Simulation summary

Co-doped Ru(10-11) (one substitutional dopant, site 0.3 Å below the surface) by RPBE on rescaled rev-vdW-DF2 geometries (remark: the same calculation in rev-vdW-DF2 missed its lab check on pure metals; reference state: a lower magnetic state may have been missed) => segregation energy ΔE_seg referenced to a like site 4.4 Å beneath the surface (negative values favour this site) -0.31 eV
titanium (Ti) [#194], substitutional Cu on the Ti site at the maximum of the generalized stacking fault energy (GSFE) curve for 1/3[-12-10] slip on the (10-10) plane by PBEsol on r²SCAN geometries (remark: not checked against measurements) => segregation energy at the site closest to the fault plane (negative = bound) 0.242 eV, E_seg at the most stable site near the fault, negative for binding -0.186 eV
carborundum (SiC) [#186], one Te atom replacing one Si atom at the (5,3)-type triple Shockley SF on (0001), 4H polytype, Zhdanov notation read towards the Si face, charge state 0 by r²SCAN (VASP) (remark: not checked against measurements) => stacking-fault segregation energy (site closest to the fault plane, bulk k-site reference, negative if favorable) -0.297 eV, segregation energy E_seg from the bulk cubic (k) site to the most favourable site near the fault (negative for binding) -0.384 eV
Ir in place of one Co atom 3.0 Å below the Co/Si-terminated CoSi(100) surface by BEEF-vdW on rescaled rev-vdW-DF2 geometries (remark: the same calculation in rev-vdW-DF2 missed its lab check on pure metals) => segregation energy ΔE_seg referenced to a like site 4.3 Å beneath the surface (negative values favour this site) -0.09 eV
aluminium antimonide (AlSb) [#216], Sb substituting for Al at an intrinsic stacking fault (ISF) on (111), q = 0 by r²SCAN (VASP) (remark: not checked against measurements) => segregation energy at the site closest to the fault plane (negative = bound) -0.189 eV, change in the fault energy per 1% of sites (of the Al sites, estimated for a dilute random solution) -2.7 mJ/m²
In in place of one N atom 0.8 Å below the N-terminated ε-TaN(10-11) surface, In relaxes off the site by RPBE on rescaled rev-vdW-DF2 geometries (remark: the same calculation in rev-vdW-DF2 missed its lab check on pure metals; reference state: metastable, as a structure with a displaced host atom lies over 1 eV lower) => segregation energy ΔE_seg referenced to a like site 4.8 Å beneath the surface (negative values favour this site) -9.01 eV
Ru_Ni defect 1.4 Å beneath the Al-terminated (100) surface of NiAl by RPBE on rescaled rev-vdW-DF2 geometries (remark: the same calculation in rev-vdW-DF2 missed its lab check on pure metals) => segregation energy ΔE_seg referenced to a like site 4.3 Å beneath the surface (negative values favour this site) -0.26 eV
Ru_Si defect 2.1 Å beneath the Sc-terminated (010) surface of ScSi, axes c < a < b by r²SCAN+rVV10 on rescaled rev-vdW-DF2 geometries (remark: the same calculation in rev-vdW-DF2 missed its lab check on pure metals; run without spin, though it may be magnetic; reference state: run without spin, though it may be magnetic) => segregation energy ΔE_seg referenced to a like site 5.4 Å beneath the surface (negative values favour this site) -0.20 eV
aluminium nitride (AlN) [#216], C substituting for Al at an intrinsic stacking fault (ISF) on (111), q = +1 by HSE06 on r²SCAN geometries (VASP) (remark: not checked against measurements; uncertain by about 0.02 eV from the potential step across the fault) => dopant segregation energy at the site closest to the fault plane, taken from the side of the polar fault with the lower dopant energy, negative values meaning segregation is favored 0.153 eV, dopant segregation energy at the most favorable site near the fault, taken from the side of the polar fault with the lower dopant energy, negative values meaning segregation is favored 0.016 eV
zinc(II) sulfide (ZnS) [#216], Na substituting for Zn at an intrinsic stacking fault (ISF) on (111), q = -1 by PBEsol on r²SCAN geometries (remark: not checked against measurements) => dopant segregation energy at the site closest to the fault plane, taken from the side of the polar fault with the lower dopant energy, negative values meaning segregation is favored -0.037 eV
Al [Fm-3m], interstitial B at the coherent twin boundary on (111) by RPBE on rescaled r²SCAN geometries (VASP) (remark: not checked against measurements) => minimum segregation energy over the fault sites (E_seg < 0 when bound) -0.236 eV
hafnium metal (Hf) [#194], Mn substituting for Hf at the I2 intrinsic stacking fault on (0001) by r2SCAN (remark: not checked against measurements) => segregation energy at the site closest to the fault plane (negative = bound) -0.103 eV, E_seg at the most stable site near the fault, negative for binding -0.133 eV
columbium (Nb) [#229], Li substituting for Nb at the (112) coherent twin boundary, after in-plane rigid-body translation from the ideal configuration by RPBE on r²SCAN geometries (remark: not checked against measurements; the reference site may not be converged) => segregation energy at the site closest to the fault plane (negative = bound) -0.128 eV
IrAl [#221], substitutional Mn on the Al sublattice at an anti-phase boundary on (110), fault vector 1/2[1-11], slid laterally off the ideal configuration by RPBE on r²SCAN geometries (remark: not checked against measurements) => segregation energy at the site closest to the fault plane (negative = bound) 0.301 eV, E_seg at the most stable site near the fault, negative for binding 0.187 eV
Ag [Fm-3m], Pb on Ag's site at the coherent twin boundary on (111) by r²SCAN (VASP) (remark: not checked against measurements) => segregation energy at the site closest to the fault plane (negative = bound) -0.023 eV
boron monophosphide (BP) [#216], interstitial helium at a coherent (111) twin boundary, rotational twin, defect charge q = 0 by HSE06 on r²SCAN geometries (VASP) (remark: not checked against measurements) => minimum segregation energy over the fault sites (E_seg < 0 when bound) -0.551 eV